## orthorhombic SnIn₂GeP₄ [Fmm2]
r2SCAN results
longest center-to-vertex distance in the Ge coordination polyhedron: 2.365 Å

## trigonal RbAg₂TlSe₂ [P3̄m1]
r2SCAN results
θD^el: 172.2 K